DFT results

compound	symmetry	theory	result
BaCuGe₂Ni	I4̄m2	r²SCAN	barium 5p occupation number per atom 6.0; band center ε_5p − EF of occupied Ba states -13.57 eV; nickel 3d occupation number per atom 8.9; band center ε_3d − EF of occupied Ni states -1.92 eV; copper 3d occupation number per atom 9.7; band center ε_3d − EF of occupied Cu states -3.62 eV
CaTiPd2	P4/mmm	r²SCAN	ε″ (interband, 0.5 eV) 24; ε″ (interband, 0.75 eV) 45; ε″ (interband, 1 eV) 48; ε″ (interband, 1.25 eV) 22; ε″ (interband, 1.5 eV) 20; ε″ (interband, 2 eV) 14
Al₅Ba₂Ca₃Sn	P6̄m2	r²SCAN	reflectivity at 450 nm 50 %; reflectivity at 550 nm 55 %; reflectivity at 633 nm 52 %; reflectivity at 650 nm 53 %
AlMo₂V₃	P4/mmm	r²SCAN	partial DOS of V 3d states at EF per eV and V atom 0.86; partial DOS of Mo 4d states at EF per eV and Mo atom 0.28; partial DOS of Al 3p states at EF per eV and Al atom 0.13
NH₄La(C₂O₄)(SO₄)·H₂O	P2₁/c	r²SCAN+rVV10	heat of formation -1.5 eV atom⁻¹
cerium diphosphide	P2₁/c	r²SCAN	logarithmic derivative of the magnetic moment with respect to volume 0.87; bulk modulus 64.7 GPa
In2S3	R-3	r²SCAN	elastic stiffness constant C15 2.7 GPa
Al₃Sr₂Zn₅	P4̄m2	r²SCAN	elastic stiffness constant C11 105 GPa; elastic stiffness constant C12 18.3 GPa; elastic stiffness constant C13 45.4 GPa; elastic stiffness constant C33 83.2 GPa; elastic stiffness constant C44 33.0 GPa; elastic stiffness constant C66 25.2 GPa
NiO₉P₂TiZn	Pnma	HSE	computed band gap 4.8 eV
SrCo2P2N	I4/mmm	r²SCAN	cobalt 3d occupation number per atom 8.0; band center ε_3d − EF of occupied Co states -2.39 eV; phosphorus 3p occupation number per atom 3.3; band center ε_3p − EF of occupied P states -5.63 eV; nitrogen 2p occupation number per atom 4.0; band center ε_2p − EF of occupied N states -4.99 eV
BaGeMg₃N₄	Cm	r²SCAN	nitrogen 2p occupation number per atom 4.8; nitrogen 2p band centre (filled states only, valence band top at zero) -1.83 eV
Co₈HfMg₃	P3m1	r²SCAN	computed band gap with SOC 0.00 eV
B₅EuO₁₀Zn	P2₁/c	r²SCAN shifted to the HSE06 gap	refractive index at 589 nm for light polarized along a 1.79; index of refraction at 589 nm for light polarized perpendicular to the ab-plane 1.81; refractive index n along [010] at λ = 589 nm 1.82
Au₂PtSc₄Zn	R3̄m	r²SCAN	volume 19 A^3/atom
K2NaIrBr6	R-3	r²SCAN+rVV10	heat of formation -1.3 eV atom⁻¹
BCFeZr	P4/nmm	r²SCAN	heat of formation -0.6 eV atom⁻¹
BrI₆Nb₃Te	P3m1	r²SCAN+rVV10	electric field gradient (EFG) Vzz at bromine nuclei -13.9 ×10²¹ V/m²; quadrupole asymmetry parameter for bromine 0.00; magnitude of the Br quadrupole coupling constant 103 MHz; frequency of the uppermost Br NQR line 51.7 MHz
Al₂O₁₁Se₄	Pc	r²SCAN + SOC	r2SCAN Eg w/ SOC 3.66 eV
NbPdSi	P21/m	r²SCAN	partial DOS of Nb 4d states at EF per eV and Nb atom 0.99; partial DOS of Pd 4d states at EF per eV and Pd atom 0.27; partial DOS of Si 3p states at EF per eV and Si atom 0.14
BiGe₂Te₃Y₆	C2/m	r²SCAN+rVV10	ħω_p 2.85 eV; square root of the mean-square Fermi velocity 6.54 ×10⁵ m/s; product of resistivity and mean free path 40.4 ×10⁻¹⁶ Ω m²; lowest free-carrier plasma energy 2.55 eV; maximum plasma energy ħω_p 3.12 eV; electrical resistivity times electron mean free path (ρ·λ) for transport along the best axis 34.6 ×10⁻¹⁶ Ω m²
NiPtY₂	Pmc2₁	r²SCAN	ħω_p 3.60 eV; square root of the mean-square Fermi velocity 3.93 ×10⁵ m/s; product of resistivity and mean free path 15.9 ×10⁻¹⁶ Ω m²; lowest free-carrier plasma energy 2.77 eV; maximum plasma energy ħω_p 4.00 eV; electrical resistivity times electron mean free path (ρ·λ) for transport along the best axis 13.4 ×10⁻¹⁶ Ω m²
BF₉Ge₃	P2₁/c	r²SCAN+rVV10	energy above the ground-state hull 7 meV/atom; cohesive energy 4.52 eV atom⁻¹; crystallographic density Dx 3.67 g/cm3
Ca2MgSi2	C2/m	r²SCAN	C_abs/V of a small sphere in water (400–700 nm) 10 μm²/μm³; C_abs/V of a small sphere in water (700–1350 nm) 2.9 μm²/μm³
AlB₂CoFe	Amm2	r²SCAN	ħω_p 3.61 eV; square root of the mean-square Fermi velocity 3.14 ×10⁵ m/s; product of resistivity and mean free path 15.9 ×10⁻¹⁶ Ω m²; lowest free-carrier plasma energy 2.45 eV; maximum plasma energy ħω_p 4.14 eV; electrical resistivity times electron mean free path (ρ·λ) for transport along the best axis 12.3 ×10⁻¹⁶ Ω m²
AlBa₂Zn₃	Fmmm	r²SCAN	partial DOS of Ba 5d states at EF per eV and Ba atom 1.12; partial DOS of Zn 3d states at EF per eV and Zn atom 0.009; partial DOS of Al 3p states at EF per eV and Al atom 1.06
Co₂F₅	Cc	r²SCAN+U	bulk modulus B 61 GPa
CoCuGeRh	F4̄3m	r²SCAN	net spin moment 0.0 μB per atom
Y2Ir4GaSn3	P-4m2	r²SCAN	mean atoms-in-molecules (AIM) charge on Y 1.84 e; mean atoms-in-molecules (AIM) charge on Ir -1.39 e; mean atoms-in-molecules (AIM) charge on Ga 0.44 e; mean atoms-in-molecules (AIM) charge on Sn 0.49 e
AlBa₂CaGe₂	Ibam	r²SCAN	mean atoms-in-molecules (AIM) charge on Ba 1.02 e; mean atoms-in-molecules (AIM) charge on Ca 1.26 e; mean atoms-in-molecules (AIM) charge on Al 1.18 e; mean atoms-in-molecules (AIM) charge on Ge -2.24 e
Br₆FeMnRb₂	C2/m	r²SCAN+U+rVV10	energy above the ground-state hull 24 meV/atom; crystallographic density Dx 4.33 g/cm3
AlIn₂Mg₆	C2/c	r²SCAN	NN Mg–Mg separation 2.96 Å; NN Mg–Al separation 2.98 Å; NN Mg–In separation 3.08 Å
Cs₃SnTe₃	C2/c	r²SCAN+rVV10	CBM effective mass 0.80 m_0